First-principles data

crystal & symmetry & case & theory & result & lab value \\
\hline
ordered CdS$_{0.5}$Te$_{0.5}$ & P-4m2 & (001) in-plane biaxial strain of -0.75% & HSE06@PBE & calculated E$_{g}$ 1.21 eV & - \\
rock salt BrNa & - & +1% [001] uniaxial strain & GW (G₀W₀@LDA) & calculated smallest valence-to-conduction band gap at the same k-point 6.522 eV & unstrained BrNa (rock-salt, Fm-3m): band gap = 7.5 eV (approximate) \\
AlTaTiW & F-43m & - & PET-OMAD-S (machine-learned potential) & longitudinal sound velocity v$_{l}$ (polycrystalline) 4.426 km s⁻¹; transverse sound velocity v$_{t}$ of the polycrystalline aggregate 1.929 km s⁻¹; elastic-constant Debye temperature T$_{D}$ 257.4 K & - \\
white tin (Sn) & - & (001) in-plane biaxial strain of +1.6% & DFT-r2SCAN & calculated E$_{g}$ 0.00 eV & unstrained Sn (I41/amd): band gap = 0 eV (a metal, no gap) \\
CNNb$_{3}$ & R3m & keeping the Zr$_{3}$CN lattice & DFT-PBEsol & DOS near E$_{F}$ (about ±0.2 eV) 0.700 states/eV per atom; direction-averaged Drude plasma frequency 4.758 eV; Drude plasma frequency for light polarized in the basal plane 4.604 eV; intraband plasma frequency ω$_{p}$ (E ∥ c) 5.053 eV; direction-averaged ρλ 9.231 10⁻¹⁶ Ω m²; (ρλ)_ab 9.714 10⁻¹⁶ Ω m² & - \\
NiAs-type AuSn & - & under an applied pressure of 4 GPa & DFT-PBEsol & (ρλ)_ab 10.11 10⁻¹⁶ Ω m²; bulk resistivity × MFP, c direction 11.96 10⁻¹⁶ Ω m² & - \\
cooperite (PtS) & - & under an applied pressure of 5 GPa & HSE06@PBE & calculated E$_{g}$ 1.51 eV & PtS (tetragonal, B17, P42/mmc) at ambient pressure: optical gap = 0.8 eV (polycrystal) \\
MoN$_{3}$Ta$_{2}$ & P-6m2 & keeping the W$_{2}$MoN$_{3}$ lattice & DFT-PBEsol & electron-phonon resistivity at 300 K 43.1 μΩ·cm & - \\